Calculated properties

* Ca3Pt2Si2 [Pbcm], face: (1 0 0), rich: Si: DFT (r2SCAN) surface energy of the most stable (100) termination in the Si-rich limit 0.99 J m⁻², work function of the energetically preferred (100) termination in the silicon-rich limit 2.78 eV